Calculated properties

crystal	space group	theory	result	expt.
tellurium(IV) oxide	P-421m, no. 113	r2SCAN+D4	mass density 5.17 g/cm3; ΔE vs. competing phases 19 meV per atom	TeO2 (tetragonal, P41212): density = 6.018 g/cm³ (298 K, X-ray density)
FeCoBeSi	P4/nmm, no. 129	PBE	mass density 6.51 g/cm3; ΔE vs. competing phases -13 meV per atom; cohesive energy Ec 5.06 eV atom⁻¹; density of states at the Fermi level 0.67 per eV per atom	-